With rev-vdW-DF2, we obtain for an ordered monolayer of the alkyne C10H18 (R-C≡CH → RCC* + ½ H2, R = octyl) on bare Cu(100) surface (4.51 molecules/nm², 2 per cell) (remark: this kind of calculation missed its lab check; such tilts were far too large) a mean polar angle of the tail axes w.r.t. the surface normal of 38 deg.
With harmonic transition-state theory on r2SCAN+rVV10//rev-vdW-DF2, we obtain for the reaction Ta(N(CH3)2)2* → Ta(CH3NCH2)(N(CH3)2)* + H* on Si-terminated TaSi2(10-12) (remark: the same calculation in rev-vdW-DF2 missed its lab check on barriers; the barrier may be too low, as DFT didn't follow the whole path) a 200 °C forward rate constant, log10(k/s⁻¹) of 0.4, a 300 °C forward rate constant, log10(k/s⁻¹) of 2.5, a 400 °C forward rate constant, log10(k/s⁻¹) of 4.0 and a log10 of the reverse reaction rate per site in s⁻¹ at unit coverages and 300 °C of 2.2.
With r2SCAN with spin–orbit coupling, we obtain for CsCl-type CaTl (relaxed using the r2SCAN functional) an areal ballistic conductance for transport normal to the (001) plane of 0.466 ×10¹⁵ S/m², an areal ballistic conductance for transport normal to the (110) plane of 0.576 ×10¹⁵ S/m² and an areal ballistic conductance for transport normal to the (111) plane of 0.638 ×10¹⁵ S/m².
With transition-state theory on optB88-vdW//r2SCAN+rVV10 (no better than guessing on published processes), we obtain for the initial uptake of tricarbonyl(trimethylenemethane)ruthenium after the inhibitor aniline (100 Pa; a layer with a one-molecule gap in each cell wherever it stays) on bare Ru(0001) versus 4H-SiC(0001), with one OH on each top Si atom (P_prec = 10 Pa) (remark: r2SCAN+rVV10 missed its lab check on sticking probabilities; first steps on ideal surfaces, not a film's selectivity; this approach missed its lab check on selectivity; uptake on Ru(0001) may be too high; uptake on hydroxylated SiC may be too high) a lg of the uptake rate on Ru(0001) relative to that on hydroxylated SiC, at 150 °C of 18.7, a lg of the uptake rate on Ru(0001) relative to that on hydroxylated SiC, at 250 °C of 15.8 and a lg of the uptake rate on Ru(0001) relative to that on hydroxylated SiC, at 350 °C of 13.9.